DFT results

crystal  symmetry  method  result
intermetallic BaZnBi2  P4/nmm, tetragonal  r2SCAN+rVV10  unscreened plasma energy of free electrons 4.49 eV; least unscreened plasma energy over polarisations 0.68 eV; lowest plasmon 11.19 eV; sunlight absorbed by an opaque piece 51 %; daylight through a 10 nm film 33 %; width of hyperbolic range 1.05 eV
SrAg3Ga2  C2/m  r²SCAN  unscreened plasma energy of free electrons 4.51 eV; least unscreened plasma energy over polarisations 3.87 eV; lowest plasmon 8.48 eV; plasmonic quality −ε1/ε2 at 633 nm 1.4; sunlight absorbed by an opaque piece 27 %; daylight through a 10 nm film 39 %
intermetallic Sc2PdGa2  C2/m, monoclinic  r²SCAN  unscreened plasma energy of free electrons 3.18 eV; least unscreened plasma energy over polarisations 2.18 eV; lowest plasmon 13.87 eV; plasmonic quality −ε1/ε2 at 633 nm 0.25; sunlight absorbed by an opaque piece 42 %; daylight through a 10 nm film 35 %
intermetallic Ca2Rh2ZnAl  Ibam, orthorhombic  r²SCAN  unscreened plasma energy of free electrons 4.43 eV; least unscreened plasma energy over polarisations 2.94 eV; lowest plasmon 11.46 eV; plasmonic quality −ε1/ε2 at 633 nm 0.48; sunlight absorbed by an opaque piece 35 %; daylight through a 10 nm film 32 %
CaSc5Se6 (calcium scandium selenide)  C2/m, monoclinic  r²SCAN  unscreened plasma energy of free electrons 3.97 eV; least unscreened plasma energy over polarisations 3.27 eV; lowest plasmon 2.25 eV; width of clear window above plasmon 0.00 eV; plasmonic quality −ε1/ε2 at 633 nm 1.1; sunlight absorbed by an opaque piece 43 %
intermetallic Y2Ni4ZnSn3  P-4m2, tetragonal  r²SCAN  unscreened plasma energy of free electrons 4.26 eV; least unscreened plasma energy over polarisations 3.67 eV; lowest plasmon 14.37 eV; plasmonic quality −ε1/ε2 at 633 nm 0.47; sunlight absorbed by an opaque piece 42 %; daylight through a 10 nm film 43 %
Y6GaSi2  Immm  r²SCAN  unscreened plasma energy of free electrons 1.22 eV; least unscreened plasma energy over polarisations 1.09 eV; lowest plasmon 13.61 eV; sunlight absorbed by an opaque piece 48 %; daylight through a 10 nm film 27 %; width of hyperbolic range 0.00 eV
Ba3Ag4Zn4  Immm  r²SCAN  unscreened plasma energy of free electrons 3.65 eV; least unscreened plasma energy over polarisations 3.48 eV; lowest plasmon 7.70 eV; plasmonic quality −ε1/ε2 at 633 nm 1.0; sunlight absorbed by an opaque piece 29 %; daylight through a 10 nm film 38 %
Sr3Au4Si4 (strontium gold silicide)  Immm, orthorhombic  r²SCAN  unscreened plasma energy of free electrons 4.05 eV; least unscreened plasma energy over polarisations 3.55 eV; lowest plasmon 13.03 eV; plasmonic quality −ε1/ε2 at 633 nm 0.02; sunlight absorbed by an opaque piece 44 %; daylight through a 10 nm film 38 %
Y2IrIn8  P4/mmm  r²SCAN  unscreened plasma energy of free electrons 4.85 eV; least unscreened plasma energy over polarisations 3.53 eV; lowest plasmon 12.33 eV; plasmonic quality −ε1/ε2 at 633 nm 0.15; sunlight absorbed by an opaque piece 35 %; daylight through a 10 nm film 17 %
intermetallic Ti4MnCo5  P4/mmm, tetragonal  r²SCAN  unscreened plasma energy of free electrons 3.37 eV; least unscreened plasma energy over polarisations 3.00 eV; lowest plasmon 15.75 eV; sunlight absorbed by an opaque piece 48 %; daylight through a 10 nm film 18 %; width of hyperbolic range 0.00 eV
intermetallic NbWMoMn  F-43m, cubic  r²SCAN  unscreened plasma energy of free electrons 3.27 eV; lowest plasmon 11.07 eV; plasmonic quality −ε1/ε2 at 633 nm 0.01; sunlight absorbed by an opaque piece 35 %; daylight through a 10 nm film 12 %; mean interband ε2 from 800 to 2500 nm 58